When one magnesium atom incorporated substitutionally on the silicon sublattice of tetragonal MoSi2 at 2.3 Å below the Mo/Si-terminated (110) surface is calculated with rev-vdW-DF2 (remark: this method missed its lab check on pure metals), the substitution energy of Mg for Si relative to bulk Mg and bulk Si is 1.53 eV and the energy of segregation from the corresponding site 4.5 Å deep to this site (negative if favorable) is 0.08 eV.
When a Xe atom (no bond to the surface) of reacted XeF2 (split into Xe (with no bond to the surface) and 2 × F (on Si)) on Cl/Si(111) (1 ML, one Cl on each top Si) (adsorbed at a surface density of 0.87 × 10¹⁴ per cm²) is calculated with r2SCAN ΔSCF on r2SCAN+rVV10 geometries (remark: its lab check passed, but had no case like this; other products may be lower), the EB(Xe 3d5/2) (adsorbate-free surface E_vac = 0, calibrated to one experimental line) is 675.11 eV.
We ran transition-state theory with Eckart tunneling on r2SCAN-D4//ωB97X-D3(BJ) on the formation of RuH(dmbd)(SH)(CO)2 by gas-phase oxidative addition of H2S to Ru(dmbd)(CO)2 (dmbd: 2,3-dimethylbutadiene) (remark: the same calculation in ωB97M-V missed its lab check on rates; overstated, as the saddle lies below the reactants; may be far slower at low pressure) and found that its base-10 logarithm of the limiting high-pressure rate constant k∞ in cm³ molecule⁻¹ s⁻¹ at 100 °C is -9.6, its base-10 logarithm of the limiting high-pressure rate constant k∞ in cm³ molecule⁻¹ s⁻¹ at 200 °C is -10.3, its base-10 logarithm of the limiting high-pressure rate constant k∞ in cm³ molecule⁻¹ s⁻¹ at 300 °C is -10.9 and its base-10 logarithm of the limiting high-pressure rate constant k∞ in cm³ molecule⁻¹ s⁻¹ at 400 °C is -11.3.
We ran r²SCAN on an extra Mg atom in hydrogenated amorphous carbon (a-C:H) with 36% H (charge +1, mean over cells' lowest sites) (remark: this method missed its lab check; the glass is a bond-switching model; charge or spin leaves the guest in some cells) and found that its first-neighbour distance of the Mg atom is 2.05 angstrom.